First-principles data

Ti$_{2}$NiPdSn$_{2}$ (space group Pm, no. 6); DFT (r2SCAN); number of electrons in occupied 5s states per Sn atom: 1.4; occupied Sn 5s band center relative to the valence band maximum: -7.76 eV; number of electrons in occupied 5p states per Sn atom: 3.2; occupied Sn 5p band center relative to the valence band maximum: -2.70 eV
Mg$_{4}$B$_{6}$O$_{12}$Se (space group I$\bar{4}$3m, no. 217); r2SCAN + SOC; valence-band spin-orbit splitting Δ$_{SO}$: 0.22 eV; energy separation of the spin-split valence bands: 0.00 meV; spin splitting of the conduction band: 0.00 meV
NiGe$_{3}$P$_{4}$ (space group I$\bar{4}$2m, no. 121); DFT (r2SCAN); B/G: 1.55; longitudinal speed of sound: 6.24 km/s; shear-wave speed c$_{s}$: 3.67 km/s; average elastic wave velocity v$_{m}$: 4.07 km/s; Debye temp.: 455 K; κ$_{L}$,min: 1.1 W/mK
CrFe4Pt (space group F-43m); DFT (r2SCAN); mean Cr Bader volume: 11.4 Å³; mean Fe Bader volume: 11.4 Å³; mean Pt Bader volume: 20.4 Å³